Calculated properties

Calculations on MoRh2 (001) in Pnma (8.2 Å thick film) with DFT (PBEsol) yield a surface energy γ of 3.20 J/m2.
With r2SCAN meta-GGA, we obtain for a neutral Ca-site vacancy (V_Ca) in Ca2Ag4Al5 in Fmmm (supercell size: 33 atoms) an average outward displacement of the defect's nearest neighbors of -0.049 Å and a maximum atomic displacement in the host lattice of 0.195 Å.
With r2SCAN meta-GGA, we obtain for Zr3Ni4Si3Ge in Imm2 a volume of 14.3 Å3/atom.
Calculations on FePt2 (001) in I4/mmm (5.7 Å thick film) with LDA+SOC yield a magnetic moment per atom of 1.19 Bohr magnetons per atom.
Calculations on RuNi8 in I4/mmm with DFT (PBEsol) yield a volume of 10.8 Å3/atom.
With r²SCAN+D3(BJ), we obtain for a Sb-on-Se substitution (Sb_Se) in 2H-tantalum diselenide (sublattice concentration 1/16) (remark: doubtful: the cells may differ in a second way, such as a distortion that only some of them made, so their differences needn't come from the stated change) a DOS within ~0.4 eV of EF of 0.616 states/eV per atom.
Calculations on Cs2TaBrCl3I2 in Fmm2 with r2SCAN meta-GGA (remark: doubtful: a missing or small moment may come from starting with too little spin, or none) yield a DOS within ~0.4 eV of EF of 0.738 states/eV per atom.
Calculations on Al2BP2As (100) in I-4m2 (3.6 Å thick film) with r2SCAN meta-GGA yield a ⟨dNN⟩ of 2.105 Å, a film thickness t from the outermost nuclear positions of 5.893 Å and a minimum interatomic distance of 1.870 Å.